{"formula": "brannerite-type zinc metavanadate", "case": "Oᵢ defect, at the allowed chemical potentials that minimize its formation energy", "xc": "r²SCAN with HSE06 band edges", "remark": "further charges may be stable", "formation energy in the +2 charge state with the Fermi level at the valence band maximum [eV]": -0.30, "formation energy in the +1 charge state with the Fermi level at the valence band maximum [eV]": 1.11, "formation energy in the 0 charge state with the Fermi level at the valence band maximum [eV]": 2.47, "formation energy in the -1 charge state with the Fermi level at the valence band maximum [eV]": 5.81, "formation energy in the -2 charge state with the Fermi level at the valence band maximum [eV]": 7.88}
{"formula": "calcium ferrite-type strontium scandate", "case": "V_Sr defect, at the allowed chemical potentials that minimize its formation energy", "xc": "r²SCAN with HSE06 band edges", "formation energy in the +2 charge state with the Fermi level at the valence band maximum [eV]": 2.98, "formation energy in the +1 charge state with the Fermi level at the valence band maximum [eV]": 2.76, "formation energy in the -1 charge state with the Fermi level at the valence band maximum [eV]": 3.96, "formation energy in the -2 charge state with the Fermi level at the valence band maximum [eV]": 5.01}
{"formula": "MgSeO4", "sg": "Pnma", "case": "interstitial Li, in equilibrium with the phases into which the crystal would decompose", "xc": "r²SCAN with HSE06 band edges", "remark": "further charges may be stable", "formation energy in the +1 charge state with the Fermi level at the valence band maximum [eV]": -2.41}
{"formula": "rhombohedral LiTbSe₂ (lithium terbium selenide)", "sg": "R3̄m", "case": "Liᵢ defect, at the allowed chemical potentials that minimize its formation energy", "xc": "r²SCAN with HSE06 band edges", "formation energy in the +1 charge state with the Fermi level at the valence band maximum [eV]": -1.55, "formation energy in the 0 charge state with the Fermi level at the valence band maximum [eV]": 0.73}